Calculated properties

interstitial H near the interface of HfSiO4 on Si(001), 6.8 Å into the amorphous HfSiO4 from interface 1, the upper (001) face of Si against HfSiO4, bonded to 1 O at charge +1, bonded to 1 Hf at charge -1 by HSE06 (remark: one site in one model) -> integrated spin density in charge state -1 0.00 Bohr magnetons, H–Hf bond length, the shortest bond of the H atom, in charge state -1 1.875 Å, IAO charge of the H atom, charge state -1 -0.39 e
interstitial Sn in amorphous Ta₂O₅, charge +4, Fermi level at mid-gap, mean over cells' lowest sites by r²SCAN (remark: not checked against measurements; a learned potential made the glass) -> formation energy in the Sn-rich limit (bulk Sn reference) -0.74 eV, insertion energy relative to an isolated Sn atom -3.86 eV
(101) surface of α-cristobalite SiO₂ bearing 2.4 trimethylsiloxy and 2.4 OH groups per square nanometer, N atom (in a molecule with no bond to the surface; bonded to 3 C; one of 2 alike) of intact adsorbed 1,3-dimethylimidazol-2-ylidene, coverage 0.61 per nm² by PBEsol ΔSCF on r2SCAN+rVV10 geometries (remark: not checked against measurements; one of several forms of this termination) -> N 1s binding-energy shift from the gas-phase IMe reference (N bonded to 3 C) 0.04 eV
NbB2 in P6/mmm, Cl trapped at a vacancy of B, Cl next to 1 B, including the vacancy's formation, Cl taken from HCl with release of H2, removed B referred to the pure element by r2SCAN+rVV10 on rescaled r2SCAN geometries (remark: not checked against measurements; the real crystal is probably full of vacancies, unlike this ideal one) -> E_sol (no ZPE) 8.94 eV, ΔE_sol (with r2SCAN ZPE correction) 8.95 eV
H-capped (001) face of silicon with 2×1 periodicity, band of the scissor of GeH2 bonded to two Si (2 modes per cell) at the reacting site before the step H* + H* → H2(g) (with one atom from each of two neighbouring top atoms that aren't dimerised (GeH-H and GeH-H); each site atom also has an outer H), 2.4 nm² cell by r2SCAN+rVV10 (remark: not checked against measurements) -> infrared intensity I⊥ (per cell, field perpendicular to the surface plane) 20 km/mol
clean Co(0001), reaction GeH4 → GeH3* + H* (dissociative adsorption), 0.84 nm² cell by r2SCAN+rVV10 (remark: not checked against measurements) -> E_rxn (product vs. separated reactants) -1.96 eV
IrCl(CO)₃* → IrCl(CO)₂* + CO* step on a mixed Al/Ir-terminated IrAl(110) slab carrying 5.9 co-adsorbed Cl per nm², 1.02 nm² cell by optB88-vdW//rev-vdW-DF2 (remark: the same calculation in rev-vdW-DF2 missed its lab check on clean surfaces' barriers; the surface itself rearranges; the layer rearranges into a higher form than its reference, and a lower one may exist; further bonds break past the saddle) -> Ea,app (from the gas-phase reactant) -1.77 eV, ΔEa,app (covered − clean), with gas-phase reference states 1.07 eV
zircon-type HfO₄Si, vacancy–Al complex (Vac_O–Al_Si), charge 0, Cs symmetry, local vibrational mode: the 2nd highest of 2, mainly a stretch of O-Al, in a phonon gap by HSE06 at r2SCAN's lattice (remark: its lab check passed, but had no case like this) -> harmonic frequency 820 cm^-1
SiO₂ on polar 4H-SiC surfaces, C atom (bonded to 3 Si at 1.84 to 1.90 Å and 1 Sb at 2.14 Å; bonded to the added Sb; 1.4 Å into the 4H-SiC from the interface at the Si face (0001) of 4H-SiC) at a Si dangling bond (backed by three C) with Sb in place of the Si (charge 0; 0.3 Å into the 4H-SiC from the interface at the Si face (0001) of 4H-SiC) in a stack by HSE06 (remark: one small model of the interface) -> q_C (IAO, ground state) -1.04 e
clean Al(111), ordered monolayer of the alkyne C10H18 (R-C≡CH → RCC* + ½ H2, R = octyl), 4.84 molecules per nm², 1 per cell by rev-vdW-DF2 (remark: not checked against measurements; a thicker slab binds a little more weakly) -> reaction energy per molecule relative to the uncoated surface and gas-phase molecules (negative = favorable) -1.09 eV, reaction energy per unit area relative to the uncoated surface and gas-phase molecules (negative = favorable) -5.3 eV/nm²
amorphous 2:3:1 indium-gallium-zinc oxide, In atom (neighbours O at 2.05, 2.09, 2.13, 2.15 and 2.16 Å; nearest metal Zn at 3.03 Å; 2.49 Å from the defect) at an O vacancy holding one H (charge 0; as H on metal; the missing O was bonded to 1 In and 2 Ga; nearest metals Ga at 1.8 Å, Ga at 2.0 Å, In at 2.5 Å, In at 2.6 Å and Ga at 3.5 Å) by HSE06 on r2SCAN geometries (remark: not checked against measurements; a learned potential made the glass; it may ionize in a larger cell; this method's Ga and In couplings were 30 to 70% too small in two measured radicals; the isotropic part lacks core polarization; this form is never the stable one in HSE06) -> isotropic hyperfine constant A_iso of ¹¹⁵In 153 MHz, smallest-magnitude eigenvalue of the In-115 hyperfine matrix 152 MHz, ¹¹⁵In A-tensor principal value (middle by absolute value) 152 MHz, largest-magnitude principal value of the ¹¹⁵In hyperfine tensor 155 MHz
an extra N atom in amorphous Ti35Si22N43, in one cell, at the most stable site, with nearby atoms Si 1.73, Ti 2.03, Ti 2.06, Ti 2.28, Ti 2.31 Å away by r²SCAN (remark: a learned potential made the glass) -> vibrational frequency ν_min of N (lowest of 3 modes, fixed host) 402 cm^-1, N local vibrational mode (LVM) frequency (middle of three, fixed host) 470 cm^-1, vibrational frequency ν_max of N (highest of 3 modes, fixed host) 795 cm^-1
HfO₄Zr in Pc, #7, C substitutional on O (C_O), polar orthorhombic phase, Hf and Zr in alternate (001) planes, charge +3, at a 4-fold site of O, C1 symmetry, local vibrational mode: the highest of 2 by r²SCAN (remark: its lab check passed, but had no case like this) -> Δω_harm (¹²C→¹³C at defect C) -24.6 cm^-1
heavily In-doped Si₃Ge (P-4m2) with 3.12% substitution on the Ge sublattice (3.8×10²⁰ cm⁻³), ordered alloy, periodic array of neutral dopants, at the undoped r2SCAN lattice, no spin-orbit coupling by TASK on r2SCAN geometries (remark: not checked against measurements) -> Fermi energy measured down from the top of the valence band in the dopant-free host with as many holes and a uniform neutralizing background 0.209 eV
reaction Ir(MeCp)(cod)* → Ir(cyclo[C(CH2)CHCHCHCH])(cod)* + H* on Ir(211) precovered with 7.7 O per nm², 1.82 nm² cell, cod: 1,5-cyclooctadiene by harmonic transition-state theory on rev-vdW-DF2 (remark: this method missed its lab check on clean surfaces' barriers; may be too fast, as any rise to the separated fragments isn't counted) -> log10 of the reactive sticking coefficient at 300 °C, neglecting site blocking by the layer 0.0
substitutional H at the Si site 2.6 Å below the Si/Ti-terminated Ti₅Si₃(0001) surface, H sits at the side of the vacancy, whose formation is included by r2SCAN+rVV10 on rescaled rev-vdW-DF2 geometries (remark: the same calculation in rev-vdW-DF2 missed its lab check on pure metals; the slab may have a lower magnetic state) -> E_f(H_Si) with μ_H = ½ E(H₂, g) and μ_Si from bulk Si 2.70 eV, segregation energy relative to the equivalent site 5.1 Å below the surface (negative if this site is favored) -0.42 eV
O vacancy decorated with H and F near the interface of amorphous SiO₂ on amorphous InGaZnO₄, 6.4 Å into the amorphous InGaZnO4 from interface 1 by HSE06 (remark: one site in one model; a nearby site is lower; a lower state of another sort isn't counted; a lower structure may be missing; not checked against measurements) -> defect passivation energy versus isolated H₂ and F₂ molecules, negative if exothermic, EF at mid-gap of amorphous InGaZnO₄ -5.20 eV, passivation energy using HF as source, negative when exothermic, with EF at mid-gap of amorphous InGaZnO₄ -2.29 eV
clean Rh(111), band of the rock of CH3 bonded to In (the 2nd highest in wavenumber of 3 such; one mode per cell) at the reacting site after the step InMe3 → InMe2* + Me*, 1.0 nm² cell by r2SCAN+rVV10 (remark: not checked against measurements; the product may have lower forms) -> infrared intensity I⊥ (per cell, field perpendicular to the surface plane) 0.0 km/mol
planar-constrained hexagonal h-GaN with 12.5% of the cations replaced by Li and 25% by Si, stress-free, one quasi-random Ga30Si12Li6N48 cell by LDA (remark: not checked against measurements) -> a lattice parameter 3.269 Å, c-axis lattice constant 4.393 Å
non-crystalline Y₂O₃, reaction Y-O + HCl → Y-Cl + H-O of one molecule with one Y-O bond, at one 2.16 Å bond picked as typical, with the attacked Y bonded to 5 O, and the leaving O to 4 Y at angles of 103°, 116° and 137° to the bond by r2SCAN+rVV10 (remark: a learned potential made the glass; other bonds change too; the molecule falls apart with no barrier; the attacked bond doesn't fully break; includes a lasting rearrangement of the glass) -> change in zero-point energy on reaction (from the free molecule and the empty glass) 0.17 eV
adlayer of HfCp on Hf/N-terminated HfN(100), 1.54 nm² cell by RPBE//rev-vdW-DF2 (remark: not checked against measurements; lies above a mixture of thinner and denser layers in rev-vdW-DF2) -> average formation energy per adsorbate at a coverage of 1.3 nm⁻², relative to bulk Hf and gas-phase CH₄ and H₂ 6.09 eV, average formation energy per adsorbate at a coverage of 1.9 nm⁻², relative to bulk Hf and gas-phase CH₄ and H₂ 5.85 eV, average formation energy per adsorbate at a coverage of 3.2 nm⁻², relative to bulk Hf and gas-phase CH₄ and H₂ 5.97 eV
a Ga vacancy near the interface of HfO2 on GaN(0001), 6.1 Å into the GaN from interface 1, the Ga face, (0001), of GaN against HfO2, at a site bonded to 4 N by r²SCAN (remark: one site in one model; a metastable level in HSE06; the defect moves or rebonds away from this site; a broken-symmetry spin state; the same calculation in HSE06 missed its lab check) -> thermodynamic charge transition level ε(+2/+1) referenced to the GaN valence band maximum 0.26 eV
rutile F₂Mg, C substitutional on Mg (C_Mg) by DD-RSH-CAM -> emission bandwidth at room temperature for hole capture by a center of charge +1 1.54 eV
fluorinated monoclinic HfO₂(001) surface with 7.6 bridging F atoms per nm², Cl atom (bonded to Hf of the surface) of reacted HCl (split into Cl (on Hf) and H (on O)), coverage 0.95 per nm² by r2SCAN ΔSCF on r2SCAN+rVV10 geometries (remark: its lab check passed, but had no case like this; one of several forms of this termination; the surface is metastable, as it has a lower form; other products may be lower) -> Cl 2p3/2 BE (vs. E_vac of the adsorbate-free surface, one-point calibration to experiment) 203.67 eV
NZr in Fm3̄m, #225, diffusion of interstitial Cd by RPBE on r2SCAN geometries (remark: not checked against measurements) -> barrier to long-range 3D migration 2.06 eV, formation energy of the highest transition state for Cd migration, referenced to bulk Cd 13.29 eV, true interstitial energy above the ground-state configuration on a host lattice site 1.34 eV, activation energy for migration as a true interstitial, with no stop on a host atom's site 0.72 eV
outward diffusion of Si at the Al-terminated Al3Ti(110) surface, 1.4 Si atoms/nm², from its most stable site 2.15 to 5 Å deep to that up to 2.15 Å deep by RPBE on rescaled rev-vdW-DF2 geometries (remark: not checked against measurements; metastable, as a structure with a displaced host atom lies over 1 eV lower; the saddle leads to a state with a displaced host atom; not the effective barrier, as the route passes a lower minimum that would trap the atom) -> energy of the saddle point relative to the starting site, without zero-point energy 0.77 eV
activated complex of the gas-phase reaction in which SiH₂Cl₂ silylates WBr₅ to yield W(SiHCl₂)Br₄ and HBr, doublet path by ωB97X-D3(BJ) -> incipient H–Br bond distance 1.49 Å, H–Br Mayer bond order (forming bond) 0.70
(2×1) Si₀.₅Ge₀.₅(100) with one chlorine atom chemisorbed on each atom of the surface dimers, etch step (*Ge)2SiCl2 → the surface without it + SiCl2(g) (SiCl2 leaving; once the site has reacted with 1 HCl), at the Si that starts bonded to Cl at 2.05, Cl at 2.07, Ge at 2.40 and Ge at 2.41 Å, whose 2.41 Å bond breaks, whose 2.40 Å bond breaks, 1.22 nm² cell by r2SCAN+rVV10 (remark: this method missed its lab check on barriers; includes the strain of a crowded layer; one random arrangement of the alloy; the saddle may be that of another motion) -> reaction barrier height 1.79 eV, reverse barrier from an intermediate 0.05 eV, overall energy barrier (largest increase from any state to a subsequent one, including desorption) 2.52 eV
GeTe in R3m, #160, polar rhombohedral structure, in hydrostatic tension by r²SCAN -> 3B (3 × bulk modulus) 81.0 GPa
NTa in P6̄2m, #189, interstitial Pt (Ptᵢ) by optB86b-vdW on r2SCAN geometries (remark: not checked against measurements; may not be converged with the cell's size; it pushes an atom of N off its site) -> Pt defect formation energy (reference: elemental bulk Pt) 7.49 eV
Ru(CO)3 adsorbed on Al/Ru-terminated RuAl(110) by optB88-vdW//rev-vdW-DF2 (remark: the same calculation in rev-vdW-DF2 missed its lab check) -> ΔEf [Ru(s), CH₄(g), H₂O(g), H₂(g) reference] 3.27 eV
Pb2ZrTiO6 in R3m, Ga on Pb's site, on the 3a site with 9 O neighbours at a mean 2.77 Å, with the pure elements as reservoirs by HSE06 (remark: not checked against measurements) -> defect formation energy at mid-gap 0.08 eV